Simulation summary

Ge3Si2C (I-4m2), +0.5% biaxial strain in the (001) plane
functional: PET-MAD-S 1.6 (machine-learned potential)
energy relative to the unstrained structure: 0.474 meV atom⁻¹
direction-averaged in-plane stress σip (positive for tension): 0.839 GPa

AlGa3N2AsSb (Pmm2)
functional: GGA-PBEsol
mean atomic volume: 17.1 A^3/atom

Cd5ZnSe6 (P3m1)
functional: PET-OMat-S (machine-learned potential)
directionally averaged lattice thermal conductivity κL at 300 K: 4.817 W/m·K
lattice contribution to the thermal conductivity normal to the c axis at 300 K: 4.469 W/m·K
c-axis phonon thermal conductivity κph at T = 300 K: 5.514 W/m·K
Tr(κL)/3 at 300 K with zero isotopic mass variance: 4.903 W/m·K

TaMo5 (P2/m)
functional: r²SCAN
minimum optical phonon frequency ω_min at the Γ point (imaginary modes negative): 160.6 cm^-1

Li2CaMgCl6 (R3)
functional: GGA-PBEsol
formation energy per atom: -2.06 eV per atom

CaLa3Fe4C4 (I4mm)
functional: r²SCAN
formation energy per atom: -0.07 eV per atom

GaBNP (P3m1), -4.5% biaxial strain in the (10-10) plane
functional: r²SCAN
energy relative to the unstrained structure: 72.27 meV atom⁻¹
direction-averaged in-plane stress σip (positive for tension): -23.18 GPa

VCuGa2 (P4/mmm)
functional: PET-OMAD-S (machine-learned potential)
elastic constant C44: 79.75 GPa
ν_VRH: 0.271
isotropic aggregate VP: 5.410 km s⁻¹
isotropic aggregate VS: 3.032 km s⁻¹
ΘD (elastic): 425.2 K

Ir2Rh (Immm), on the lattice of Ir2Ni
functional: LDA
mean density of states in a window of roughly ±0.2 eV centred on EF: 0.833 states/eV per atom
average vF: 6.177 10⁵ m/s

La4PAsSb2 (P2/m), +1% uniaxial strain along [001], other dimensions held
functional: r²SCAN+D3(BJ)-ATM+SOC
mean density of states in a window of roughly ±0.2 eV centred on EF: 0.082 states/eV per atom

Sc3In2YN6 (P-3m1)
functional: GGA-PBEsol
εs: 48.9

BaNdN (P4/nmm)
functional: GGA-PBEsol
mean atomic volume: 27.8 A^3/atom

Hf3Te (Pm-3m)
functional: MS0
mean atomic volume: 20.8 A^3/atom

YCuSe2 (Pnma)
functional: r²SCAN+D3(BJ)-ATM
calculated bandgap: 1.59 eV

gallium(III) nitride (GaN) (P4_2/mnm)
functional: SCAN0
calculated bandgap: 4.24 eV
experiment: GaN (2H, P63mc): band gap 3.39 eV (direct)

Co2Fe (C2/c), +1.2% uniaxial strain along [010]
functional: EAM (force field)
minimum optical phonon frequency ω_min at the Γ point (imaginary modes negative): 119.2 cm^-1

ordered ScAl0.25Ga0.75 (Cm)
functional: PET-OMAD-S (machine-learned potential)
minimum optical phonon frequency ω_min at the Γ point (imaginary modes negative): 13.41 cm^-1

ZrPdAg (P4/nmm)
functional: EAM (force field)
mean atomic volume: 18.7 A^3/atom

HfNb2Au (P4/mmm)
functional: HISS
mean atomic volume: 18.8 A^3/atom

B2PAs (P-4m2), at 12 GPa
functional: GGA-PBEsol
mean atomic volume: 11.7 A^3/atom

RbAu3Si (R3m), +1% biaxial strain in the (11-20) plane
functional: GGA-PBEsol
calculated bandgap: 0.00 eV

MgZnSi2Sb2P2 (C2)
functional: HSE
formation energy per atom: -0.19 eV per atom

titania(B)
functional: r²SCAN
minimum pair distance r_min around Ti sites: 1.770 Å

digallium tritelluride (Ga2Te3) (Cc)
functional: PET-OMAD-S (machine-learned potential)
mean atomic volume: 30.5 A^3/atom